According to r²SCAN, Ni6Sb (R-3m, no. 166) has a states at the Fermi level of 0.83 per eV per atom.

At the r²SCAN level, La5YIn6 (Immm, no. 71) shows a states at the Fermi level of 0.44 per eV per atom.

According to r²SCAN, La2Cu3GaSn4 (P-4m2, no. 115) has a states at the Fermi level of 0.24 per eV per atom.

At the r²SCAN level, ordered Hf0.5Zr0.5Nb7 (Cmmm, no. 65) shows a states at the Fermi level of 1.41 per eV per atom.